DFT results

At the rev-vdW-DF2//r2SCAN+rVV10 level, the reaction C2H5O* + H2O → EtOH + OH* at a full inhibitor layer of ethanol (bound by EtOH + OH* → C2H5O* + H2O; 3.4 per nm²) on a-SiO2 slab with 4.1 surface OH per nm² (1.45 nm² surface unit cell) (remark: r2SCAN+rVV10 missed its lab check on layers' densities and losses; a lower path may exist; one patch of a glass that a learned potential made; the slab has a lower form) shows an activation barrier (from the adsorbed state) of 1.51 eV and a transition-state energy (relative to the separated reactants) of 0.96 eV.
According to HSE06-D3(BJ)//r2SCAN+rVV10, the etch step (*Si)2(*SiF)SiF + HF(g) → (*Si)(*SiF)SiF2 + *SiH (HF breaking the Si-Si back bond; biaxially strained by +2%) on Si(100)-(2×1), with one F on each dimer atom (1.23 nm² cell) (remark: r2SCAN+rVV10 missed its lab check on barriers) has an activation barrier (from the adsorbed state) of 1.61 eV, a transition-state energy (relative to the separated reactants) of 1.28 eV and a reverse barrier of 1.93 eV.